Calculated properties

hybrid DFT (HSE06) gives a neutral Pd vacancy (next to 2 Al, 6 Pd and 4 Sc) in Sc2Pd5Al (space group Pbam) (32-atom cell, from the pure elements) (remark: doubtful: it includes the strain energy of another functional's geometry) an E$_{form}$ of 1.9 eV. PET-OMAD-S (machine-learned potential) predicts that a neutral vacant S site (VS) (site 2 of 3) in rhombohedral Cd1 S3 Se3 Zn5 (space group R3, No. 146) (24-site supercell, all Δμ = 0 relative to the elemental phases) has an E$_{form}$ of 3.6 eV.